Formula & Symmetry & Method & Result \\
\hline
LaPdPtSi$_2$ & P4/nmm, No. 129 & r2SCAN & bare intraband plasma frequency ħω_p 4.46 eV; minimum unscreened ħω_p over polarizations 2.44 eV; lowest plasmon energy 15.49 eV; −ε′/ε″ (633 nm) 0.11; solar absorptance at zero transmittance 43 %; luminous transmittance T$_{lum}$ for a 10 nm thin film 37 % \\
BaPtSn$_2$ & R$\bar{3}$m, No. 166 & r2SCAN & bare intraband plasma frequency ħω_p 4.20 eV; minimum unscreened ħω_p over polarizations 2.93 eV; lowest plasmon energy 11.41 eV; solar absorptance at zero transmittance 53 %; luminous transmittance T$_{lum}$ for a 10 nm thin film 45 %; hyperbolic window width 0.00 eV \\